| compound | space group | method | result |
|---|---|---|---|
| CrRuAs | Pnma | hybrid DFT (HSE06) | calculated smallest direct gap 0.38 eV |
| BaAgSeI | R-3m | hybrid DFT (HSE06) | calculated energy band gap 2.42 eV |
| TiNb2Se2S4 | R3m | r2SCAN+rVV10 | DOS at EF 0.33 per eV per atom |
| In3PTe3 | Pmn21 | r2SCAN+rVV10 | cell volume per atom 32.7 Å^3/atom |